Simulation summary

In2BSb3 [Imm2], +2.4% uniaxial strain along [001], other dimensions held / r²SCAN / density of states within about 0.2 eV of the Fermi level: 0.046 states/eV per atom / energy relative to the unstrained cell: 4.463 meV/atom / uniaxial stress, positive in tension: 2.119 GPa
B2 AlNi [Pm3̄m, cubic] / GGA-PBE / density of states within about 0.2 eV of the Fermi level: 0.423 states/eV per atom / mean Fermi velocity: 6.949 10⁵ m/s / energy relative to the Amm2 structure: -197.6 meV/atom